First-principles data

Task: estimate the DFT-r2SCAN result for Sn3AlLu2O6 (space group C2/m) (using the Lu2ScSn3O6 cell parameters) (remark: without LO-TO splitting).
Answer: highest-frequency Γ mode without LO–TO splitting 555 cm⁻¹

Q: What does HSE06+D3(BJ) give for CN2OS2 (space group P2_12_12_1) (remark: without LO-TO splitting)?
A: The highest-frequency Γ mode without LO–TO splitting is 2283 cm⁻¹.

Q: What does optB88-vdW give for Sr2BaSiO5 (space group Fmmm) (remark: doubtful: it includes the strain energy of another functional's geometry)?
A: The enthalpy of mixing ΔH_mix from the I4/mcm end members Ba3SiO5 and Sr3SiO5 is 43.38 meV per atom.

Task: estimate the r2SCAN+D3(BJ) result for GaTlSSe (space group P6_3mc).
Answer: directional harmonic mean hole mass ⟨1/mh*⟩⁻¹ 0.672 m0

Q: What does PET-OMat-S (machine-learned potential) give for Al2SrGe2O8 (space group P-3)?
A: The volume is 15.1 Å³ per atom.

Task: estimate the DFT-PBEsol result for Al4BAs3Sb2 (space group Cm) (remark: doubtful).
Answer: orientationally averaged electronic relative permittivity εr,∞ 11.27 and orientationally averaged refractive index in the long-wavelength limit 3.357

Task: estimate the HSE06+D3 result for YLiCl4 (space group C2/m) (remark: without LO-TO splitting).
Answer: highest-frequency Γ mode without LO–TO splitting 309 cm⁻¹

Q: What does r2SCAN+rVV10 give for ZrTiNi2Ge4 (space group P4mm) (remark: doubtful: the cells may be in different spin or electronic states, so their differences needn't come from the stated change)?
A: The density of electronic states g(E) within roughly 0.2 eV on either side of the Fermi level is 0.658 states/eV per atom.

Task: estimate the AM05 result for Pt2FeMn (space group I-4m2).
Answer: net spin moment 0.12 Bohr magnetons per atom

Q: What does DFT-PBEsol give for Cs2SnBr2Cl2I2 (space group Fmmm)?
A: The average electron effective mass is 0.33 m0.

Q: What does PET-MAD-S 1.6 (machine-learned potential) give for GaIn3ScN5 (space group R3m) (remark: without LO-TO splitting)?
A: The highest-frequency Γ mode without LO–TO splitting is 674 cm⁻¹.

Q: What does DFT-r2SCAN give for ZnBa2Te2F2 (space group P-4m2) (sheared by +2.25% between the [001] and [100] axes)?
A: The calculated smallest direct gap is 1.952 eV.

Task: estimate the DFT (LDA) result for GaAgZr (space group Amm2).
Answer: density of electronic states g(E) within roughly 0.4 eV on either side of the Fermi level 0.640 states/eV per atom

Task: estimate the MACE-MPA-0 (machine-learned potential) result for InSc2CuN (space group P4/mmm).
Answer: Voigt–Reuss–Hill shear modulus 58.30 GPa, polycrystalline Young's modulus (Hill) 141.9 GPa, elastic stiffness coefficient c11 163.0 GPa, elastic stiffness coefficient c12 48.62 GPa, elastic stiffness coefficient c13 59.70 GPa and elastic stiffness coefficient c33 103.2 GPa

Task: estimate the PET-OMAD-S (machine-learned potential) result for Pt2KCs3H4 (space group P-4m2).
Answer: min. optical phonon freq. at Γ (imag. as negative) 11.86 cm⁻¹

Task: estimate the SCAN result for Al2GaZnCd (space group I4mm).
Answer: density of electronic states g(E) within roughly 0.2 eV on either side of the Fermi level 0.228 states/eV per atom

Task: estimate the rigid-ion Morse (force field) result for CaZrGeO5 (space group C2/c) (-1.6% biaxial strain in the (001) plane).
Answer: volume 13.4 Å³ per atom

Task: estimate the DFT-r2SCAN result for AuInI2 (space group C2/m).
Answer: formation energy from the elements -0.41 eV/atom

Task: estimate the DFT-HSE06 result for SrBiSbSnO6 (space group R3).
Answer: calculated E_gap 3.34 eV

Q: What does LDA+U give for GdTeSe2O (space group P4/nmm)?
A: The density of electronic states g(E) within roughly 0.2 eV on either side of the Fermi level is 0.140 states/eV per atom, the spin polarization near the Fermi level is 0.12 % and the maximum atom-resolved spin moment is 6.864 μ_B.

Q: What does SCAN give for AgAlSiS4 (space group I-4)?
A: The directional harmonic mean hole mass ⟨1/mh*⟩⁻¹ is 1.466 m0.

Q: What does r2SCAN+SOC give for Cd2Be2STe3 (space group P3m1)?
A: The calculated E_gap is 0.61 eV.

Task: estimate the DFT-PBEsol result for La2CdSiO6 (space group R-3) (remark: doubtful).
Answer: directional harmonic mean hole mass ⟨1/mh*⟩⁻¹ 2.012 m0

Task: estimate the r2SCAN+D3(BJ) result for ZnBeSe2 (space group P-4m2).
Answer: calculated smallest direct gap 3.020 eV